Simulation summary

Within HSE06+SOC, holes in ordered In$_{0.25}$Al$_{0.75}$N in Cm is found to have a Seebeck coefficient α for a doping density of 1e+18/cm³ at room temperature of 633 μV/K, a Seebeck coefficient α for a doping density of 1e+19/cm³ at room temperature of 435 μV/K, a Seebeck coefficient α for a doping density of 1e+20/cm³ at room temperature of 239 μV/K and a Seebeck coefficient α for a doping density of 1e+21/cm³ at room temperature of 68 μV/K.
Nb$_2$Co$_2$GaBi in I$\bar{4}$2d (T = 300 K) was studied in r²SCAN, where its cubic anharmonicity of the forces at classical thermal amplitudes as a percentage of the harmonic term equals 12, its four-phonon scattering as a percentage of all scattering of heat-carrying phonons equals 3 and its wave-like tunneling share of κ$_L$ in percent equals 2.
Within r²SCAN, HfTa2C3 in Immm is found to have an unscreened plasma frequency of 6.8 eV, a ⟨v_F²⟩^(1/2) of 0.89 ×10⁶ m/s, a N(E$_F$) for both spins of 0.26 per eV per atom, a λ$_e$-ph of 0.66, an electron-phonon coupling parameter for transport of 0.84 and a median phonon energy weighted by α_tr²F(ω)/ω of 17 meV.
PdP$_2$ in C2/c (T = 600 K) was studied in r²SCAN, where its lattice thermal conductivity along the a axis within a single 100 nm grain equals 7.5 W/mK, its phonon thermal conductivity in the b direction inside one 100 nm grain equals 11 W/mK and its lattice thermal conductivity along the c axis within a single 100 nm grain equals 11 W/mK.
Within HSE06+SOC, holes in BeZnGe$_2$As$_4$ in I$\bar{4}$2m is found to have a Seebeck coefficient α for a doping density of 1e+18/cm³ at 900 K of -73 μV/K, a Seebeck coefficient α for a doping density of 1e+19/cm³ at 900 K of 288 μV/K, a Seebeck coefficient α for a doping density of 1e+20/cm³ at 900 K of 233 μV/K and a Seebeck coefficient α for a doping density of 1e+21/cm³ at 900 K of 100 μV/K.
Ba2GeP2 in P21/c was studied in r2SCAN+SOC (remark: The undoped crystal's own electrons and holes change the coefficient by 10 μV/K or more up to 10¹⁸ per cm³ at 600 K and up to 10¹⁹ at 900 K, and the second set's often at heavier doping and lower temperature too. Those values, of which some even have their sign reversed, hang on the gap, and on giving electrons and holes the same relaxation time. r2SCAN usually makes a gap too narrow. HSE06 gives these bands a gap of 0.94 eV), where its intrinsic S at 600 K equals -276 μV/K and its intrinsic S at 900 K equals -223 μV/K.
Within r²SCAN, Y$_2$VIr$_3$ in R$\bar{3}$m is found to have an unscreened plasma frequency of 4.6 eV, a ⟨v_F²⟩^(1/2) of 0.51 ×10⁶ m/s, a N(E$_F$) for both spins of 0.56 per eV per atom, a λ$_e$-ph of 0.32, an electron-phonon coupling parameter for transport of 0.32 and a median phonon energy weighted by α_tr²F(ω)/ω of 17 meV.
La$_2$B$_8$O$_{15}$ in P2/c (T = 600 K) was studied in r²SCAN, where its frequency below which phonons contribute 50% of κ$_L$ equals 118 cm-1 and its frequency below which phonons contribute 90% of κ$_L$ equals 643 cm-1.
Within r²SCAN, Fe$_2$MnAl in I4mm is found to have a Δa/a (%) per 1% ΔV/V of 0.33 and a percent change in lattice parameter c per 1% change in volume of 0.34.
ordered Mg$_{0.5}$Hg$_{0.5}$S in I$\bar{4}$2d (T = 300 K) was studied in r²SCAN, where its cubic anharmonicity of the forces at classical thermal amplitudes as a percentage of the harmonic term equals 25, its four-phonon scattering as a percentage of all scattering of heat-carrying phonons equals 33 and its wave-like tunneling share of κ$_L$ in percent equals 13.
Ca₂AuN in Cmcm was studied in r2SCAN+SOC (remark: The undoped crystal's own electrons and holes change the coefficient by 10 μV/K or more up to 10²⁰ per cm³ at 300 K, up to 10²⁰ at 600 K and up to 10²¹ at 900 K, and the second set's often at heavier doping and lower temperature too. Those values, of which some even have their sign reversed, hang on the overlap, and on giving electrons and holes the same relaxation time. r2SCAN can close a real gap. HSE06 gives these bands no gap), where its intrinsic charge-carrier density (n$_i$, 300 K) equals 8.3e+19 cm^-3, its intrinsic charge-carrier density (n$_i$, 600 K) equals 1.5e+20 cm^-3 and its intrinsic charge-carrier density (n$_i$, 900 K) equals 2.3e+20 cm^-3.
Holes in Cs$_2$PdAs$_2$ in Cmcm was studied in r2SCAN+SOC (remark: The undoped crystal's own electrons and holes change the coefficient by 10 μV/K or more up to 10¹⁹ per cm³ at 900 K, and the second set's often at heavier doping and lower temperature too. Those values hang on the gap, and on giving electrons and holes the same relaxation time. r2SCAN usually makes a gap too narrow. HSE06 gives these bands a gap of 1.40 eV), where its Seebeck coefficient α for a doping density of 1e+18/cm³ at 600 K equals 728 μV/K, its Seebeck coefficient α for a doping density of 1e+19/cm³ at 600 K equals 532 μV/K, its Seebeck coefficient α for a doping density of 1e+20/cm³ at 600 K equals 335 μV/K and its Seebeck coefficient α for a doping density of 1e+21/cm³ at 600 K equals 144 μV/K.